Formula  Space group  Case  Method  Result
Hf2Zr3C2N3  R3m  P substituting for C (next to 3 Hf and 3 Zr), 1 in 8  DFT-PBEsol  density of states within about 0.4 eV of the Fermi energy 0.249 states/eV per atom
Mg2Fe3Sn  R-3m  -  DFT-PBEsol  unit-cell edge length a 5.016 angstrom; c 12.75 angstrom